First-principles data

Al(C2H5)(acac)* on Al–Co-terminated CoAl(110) (acac: acetylacetonate) was studied in rev-vdW-DF2 (remark: the program warned about an electronic state), where its minimum adsorbate–surface Al–Co distance equals 2.43 Å, its shortest Al(adsorbate)–Al(surface) bond length equals 2.71 Å, its minimum adsorbate–surface C–Co distance equals 2.05 Å, its minimum adsorbate–surface C–Al distance equals 2.49 Å, its minimum adsorbate–surface O–Al distance equals 1.89 Å and its d(Al–C) in the adsorbate equals 1.97 Å.